Calculated properties

HSE06 on r²SCAN+rVV10 geometries gives a free-standing ZrO2 slab (parent phase: polar orthorhombic Pca21, orientation: (010), cation layers: 2) (top and bottom surfaces each with 2 adsorbed H2O per 27 Å² cell, polar direction c) (remark: not checked against measurements; sensitive to the arrangement of H; the k-mesh can miss a band edge) an EA (bulk band edge, mean of both faces) of 2.30 eV. r²SCAN+rVV10 gives a free-standing HfO2 slab (parent phase: polar orthorhombic Pca21, orientation: (001), cation layers: 6) (polar axis [001], coverage of 1 H2O per 26 Å² on each face, with 1 H⁺ per 26 Å² shifted from the positive face to the negative face) (remark: not checked against measurements; sensitive to the arrangement of H; the k-mesh can miss a band edge) a bulk-referenced electron affinity (positive polarization face) of 1.94 eV and an electron affinity of the P− face measured from the bulk EC of 0.70 eV.